First-principles data

crystal; symmetry; theory; result
monoclinic KCaI2Br; P21/m, #11; r²SCAN + SOC; "valence spin splitting 0.00 meV; valence spin splitting coefficient α 0.00 eV Å; conduction spin splitting 0.00 meV; conduction spin splitting coefficient α 0.00 eV Å"
monoclinic Rb2TeBr4F2; C2/m, #12; r²SCAN + SOC; "valence spin splitting 0.00 meV; valence spin splitting coefficient α 0.00 eV Å; conduction spin splitting 0.00 meV; conduction spin splitting coefficient α 0.00 eV Å"
LiLuPdSi; F-43m; r²SCAN + SOC; "valence spin splitting 51 meV; conduction spin splitting 0.00 meV"
monoclinic C9H19ClN2O2S2Si; Pc, #7; r²SCAN + SOC; "valence spin splitting 1 meV; conduction spin splitting 0.00 meV"
rhombohedral Na2InSbCl6; R3, #146; r²SCAN + SOC; "valence spin splitting 0.00 meV; valence spin splitting coefficient α 0.07 eV Å; conduction spin splitting 100 meV; conduction spin splitting coefficient α 0.48 eV Å"
hexagonal Ag2Ta2(P2O7)3; P63/m, #176; r²SCAN + SOC; "valence spin splitting 0.00 meV; valence spin splitting coefficient α 0.00 eV Å; conduction spin splitting 0.00 meV; conduction spin splitting coefficient α 0.00 eV Å"
hexagonal Fr2NaSb; P63/mmc, #194; r²SCAN + SOC; "valence spin splitting 0.00 meV; valence spin splitting coefficient α 0.00 eV Å; conduction spin splitting 0.00 meV; conduction spin splitting coefficient α 0.00 eV Å"
monoclinic La3CuSe6; P21/m, #11; r²SCAN + SOC; "valence spin splitting 0.00 meV; valence spin splitting coefficient α 0.00 eV Å; conduction spin splitting 0.00 meV; conduction spin splitting coefficient α 0.00 eV Å"
tetragonal Cs3Ga4Al5; I-4m2, #119; r²SCAN + SOC; "valence spin splitting 9 meV; conduction spin splitting 0.00 meV"
C6H16N4O6; P21/c; r²SCAN + SOC; "valence spin splitting 0.00 meV; valence spin splitting coefficient α 0.00 eV Å; conduction spin splitting 0.00 meV; conduction spin splitting coefficient α 0.00 eV Å"
SrO2; I4/mmm; r²SCAN + SOC; "valence spin splitting 0.00 meV; valence spin splitting coefficient α 0.00 eV Å; conduction spin splitting 0.00 meV; conduction spin splitting coefficient α 0.00 eV Å"
triclinic C14H8O2N2Br2; P-1, #2; r²SCAN + SOC; "valence spin splitting 0.00 meV; valence spin splitting coefficient α 0.00 eV Å; conduction spin splitting 0.00 meV; conduction spin splitting coefficient α 0.00 eV Å"
rhombohedral CsAg2F6; R-3, #148; r²SCAN + SOC; "valence spin splitting 0.00 meV; valence spin splitting coefficient α 0.00 eV Å; conduction spin splitting 0.00 meV; conduction spin splitting coefficient α 0.00 eV Å"
K2Si4O9; P63/m; r²SCAN + SOC; "valence spin splitting 0.00 meV; valence spin splitting coefficient α 0.00 eV Å; conduction spin splitting 0.00 meV; conduction spin splitting coefficient α 0.00 eV Å"
KSbBr6; P42/m; r²SCAN + SOC; "valence spin splitting 0.00 meV; valence spin splitting coefficient α 0.00 eV Å; conduction spin splitting 0.00 meV; conduction spin splitting coefficient α 0.00 eV Å"
orthorhombic RbBaAs; Pnma, #62; r²SCAN + SOC; "valence spin splitting 0.00 meV; valence spin splitting coefficient α 0.00 eV Å; conduction spin splitting 0.00 meV; conduction spin splitting coefficient α 0.00 eV Å"
monoclinic NaCSO3Cl3·H2O; P21/c, #14; r²SCAN + SOC; "valence spin splitting 0.00 meV; valence spin splitting coefficient α 0.00 eV Å; conduction spin splitting 0.00 meV; conduction spin splitting coefficient α 0.00 eV Å"
monoclinic BiTaO4; Cm, #8; r²SCAN + SOC; "valence spin splitting 5 meV; conduction spin splitting 91 meV; conduction spin splitting coefficient α 0.60 eV Å"
triclinic C15H26Br2N2Zn; P1, #1; r²SCAN + SOC; "valence spin splitting 9 meV; valence spin splitting coefficient α 0.11 eV Å; conduction spin splitting 0.00 meV"
Sc11Nb3O24; P1; r²SCAN + SOC; "valence spin splitting 0.00 meV; conduction spin splitting 0.00 meV"
monoclinic NaTlRaO3; C2/c, #15; r²SCAN + SOC; "valence spin splitting 0.00 meV; valence spin splitting coefficient α 0.00 eV Å; conduction spin splitting 0.00 meV; conduction spin splitting coefficient α 0.00 eV Å"
monoclinic K2InSi4O10(OH); P21/m, #11; r²SCAN + SOC; "valence spin splitting 0.00 meV; valence spin splitting coefficient α 0.00 eV Å; conduction spin splitting 0.00 meV; conduction spin splitting coefficient α 0.00 eV Å"
alpha-SrHfSe3; -; r²SCAN + SOC; "valence spin splitting 0.00 meV; valence spin splitting coefficient α 0.00 eV Å; conduction spin splitting 0.00 meV; conduction spin splitting coefficient α 0.00 eV Å"
monoclinic CeZrSe4; C2/m, #12; r²SCAN + SOC; "valence spin splitting 0.00 meV; valence spin splitting coefficient α 0.00 eV Å; conduction spin splitting 0.00 meV; conduction spin splitting coefficient α 0.00 eV Å"